monoclinic PdNiSi2 [P2_1, No. 4] was studied in r2SCAN meta-GGA, where its mean distance from the Ni site to its 13 nearest neighbours equals 2.681 Å. Within GGA-PBE, monoclinic Ni4GeSi3 [P2_1, No. 4] is found to have a mean distance from the Ni site to its 13 nearest neighbours of 2.621 Å.